First-principles data

Task: estimate the r2SCAN+rVV10 result for periclase (magnesium oxide).
Answer: rigidity modulus 138 GPa and modulus of elasticity 326 GPa
Experimentally, it has a shear modulus of 130 GPa (rock salt, 293 K) and a Young's modulus of 320 GPa (cubic).

Q: What does r2SCAN+rVV10 give for Tm<sub>4</sub>MgC<sub>2</sub>S<sub>2</sub>Br<sub>2</sub> [P-3m1]?
A: The rigidity modulus is 37 GPa and the modulus of elasticity is 92 GPa.

Task: estimate the r²SCAN result for GeWO<sub>4</sub> [Cc].
Answer: rigidity modulus 43 GPa and modulus of elasticity 107 GPa

Q: What does r²SCAN give for La<sub>3</sub>CO<sub>2</sub> [P-3m1]?
A: The rigidity modulus is 54 GPa and the modulus of elasticity is 138 GPa.

Q: What does r²SCAN give for CdBeS<sub>2</sub> [I-42d]?
A: The rigidity modulus is 35 GPa and the modulus of elasticity is 91 GPa.

Task: estimate the r²SCAN result for CaGa<sub>2</sub>SiO<sub>6</sub> [P-1].
Answer: rigidity modulus 59 GPa and modulus of elasticity 153 GPa

Task: estimate the r²SCAN result for La<sub>3</sub>Nd<sub>2</sub>Ge<sub>3</sub> [P6<sub>3</sub>/mcm].
Answer: rigidity modulus 27 GPa and modulus of elasticity 70 GPa

Task: estimate the r²SCAN result for Mg<sub>3</sub>Zn<sub>7</sub>F<sub>20</sub> [P2/m].
Answer: rigidity modulus 42 GPa and modulus of elasticity 112 GPa

Task: estimate the r²SCAN result for ScTaAl<sub>2</sub> [I4/mmm].
Answer: rigidity modulus 71 GPa and modulus of elasticity 178 GPa

Task: estimate the r2SCAN+rVV10 result for wulfenite (PbMoO4) [I41/a].
Answer: rigidity modulus 28 GPa and modulus of elasticity 75 GPa
Experiment gives PbMoO4 (I41/a) a shear modulus of 24.5 GPa (wulfenite, single crystal, 298 K, isotropic average) and a Young's modulus of 66 GPa.

Q: What does r²SCAN give for Na2Ti15N18 [P-31m]?
A: The rigidity modulus is 108 GPa and the modulus of elasticity is 270 GPa.

Task: estimate the r²SCAN result for Hf<sub>6</sub>Co<sub>16</sub>Ga<sub>7</sub> [Fm-3m].
Answer: rigidity modulus 89 GPa and modulus of elasticity 224 GPa

Task: estimate the r²SCAN result for Mg<sub>2</sub>Si<sub>2</sub>AsP<sub>3</sub> [C2].
Answer: rigidity modulus 36 GPa and modulus of elasticity 94 GPa

Q: What does r2SCAN+rVV10 give for SrCaS2 [P4/mmm]?
A: The rigidity modulus is 39 GPa and the modulus of elasticity is 96 GPa.

Q: What does r²SCAN give for CrTiNb<sub>10</sub>Te<sub>16</sub> [Pm]?
A: The rigidity modulus is 33 GPa and the modulus of elasticity is 83 GPa.

Task: estimate the r2SCAN+rVV10 result for AgIn<sub>5</sub>Se<sub>4</sub>S<sub>4</sub> [F-43m].
Answer: rigidity modulus 17 GPa and modulus of elasticity 48 GPa

Task: estimate the r²SCAN result for Cs<sub>2</sub>CeO<sub>3</sub> [Cmc2<sub>1</sub>].
Answer: rigidity modulus 14 GPa and modulus of elasticity 37 GPa

Task: estimate the GGA-PBEsol result for HfZrGe<sub>2</sub>O<sub>8</sub> [I-4].
Answer: rigidity modulus 93 GPa and modulus of elasticity 246 GPa

Q: What does r2SCAN+rVV10 give for La<sub>5</sub>Cu<sub>3</sub>GaSi<sub>4</sub>BrF [R3m]?
A: The rigidity modulus is 34 GPa and the modulus of elasticity is 90 GPa.

Q: What does r²SCAN give for SrNb<sub>2</sub>O<sub>4</sub> [Pmm2]?
A: The rigidity modulus is 80 GPa and the modulus of elasticity is 206 GPa.

Task: estimate the r2SCAN+U result for Sc3IrV4O16 [C2/m].
Answer: rigidity modulus 49 GPa and modulus of elasticity 125 GPa

Q: What does r²SCAN give for CaNiGa [P4/nmm]?
A: The rigidity modulus is 28 GPa and the modulus of elasticity is 72 GPa.

Q: What does r2SCAN+rVV10 give for K3Ir9In3Sn8 [R-3m]?
A: The rigidity modulus is 24 GPa and the modulus of elasticity is 62 GPa.

Q: What does r2SCAN+rVV10 give for Li<sub>2</sub>CdGeS<sub>4</sub> [Pmn2<sub>1</sub>]?
A: The rigidity modulus is 18 GPa and the modulus of elasticity is 47 GPa.

Task: estimate the r2SCAN+U result for FeAlO<sub>3</sub> [C2/m].
Answer: rigidity modulus 71 GPa and modulus of elasticity 188 GPa

Q: What does r²SCAN give for BaGaN₄Th₆ [P4/mmm]?
A: The rigidity modulus is 41 GPa and the modulus of elasticity is 107 GPa.

Task: estimate the r²SCAN result for Sc<sub>6</sub>Ti<sub>3</sub>C<sub>8</sub> [P-31m].
Answer: rigidity modulus 92 GPa and modulus of elasticity 232 GPa

Q: What does r²SCAN give for Ti2InBi [P4/nmm]?
A: The rigidity modulus is 14 GPa and the modulus of elasticity is 37 GPa.

Task: estimate the r2SCAN+U result for pyrochlore yttrium dititanate.
Answer: rigidity modulus 111 GPa and modulus of elasticity 282 GPa

Task: estimate the r2SCAN+U result for V<sub>4</sub>SiO<sub>6</sub> [Pnma].
Answer: rigidity modulus 112 GPa and modulus of elasticity 279 GPa

Task: estimate the r²SCAN result for CuPt<sub>2</sub>O<sub>3</sub> [Cccm].
Answer: rigidity modulus 50 GPa and modulus of elasticity 138 GPa

Task: estimate the r²SCAN result for CsCuHfSe<sub>2</sub>S [Cmcm].
Answer: rigidity modulus 26 GPa and modulus of elasticity 64 GPa